According to r2SCAN, 69Ta2O5–31Al2O3 glass (mol%) (remark: a learned potential made the glass) has a static dielectric constant of 14.633.

At the r2SCAN+rVV10 level, Al0.54Hf0.46O1.603N0.084 glass (remark: a learned potential made the glass) shows a harmonic heat capacity (100 K) of 0.136 J/(g K), a harmonic heat capacity (150 K) of 0.215 J/(g K), a harmonic heat capacity (200 K) of 0.283 J/(g K), a harmonic heat capacity (250 K) of 0.337 J/(g K), a harmonic heat capacity (300 K) of 0.378 J/(g K) and a harmonic heat capacity (400 K) of 0.434 J/(g K).

According to r2SCAN+rVV10, amorphous Ta51Hf49 oxide (remark: a learned potential made the glass) has an electronic dielectric constant of 4.41 and a static dielectric constant of 20.6.

According to r2SCAN, glassy W68Fe16Mo16 (remark: a learned potential made the glass; some cells are partly ordered) has a harmonic heat capacity (500 K) of 0.164 J/(g K) and a harmonic heat capacity (600 K) of 0.165 J/(g K).